Benchmark for Ni3B (Pnma)

Lattice thermal conductivity at 300 K. Calculations give 6.8 W/(m K) with r2SCAN. Experiment gives 42 W/(m K) (thermal conductivity) and 41.8 W/(m K) (thermal conductivity).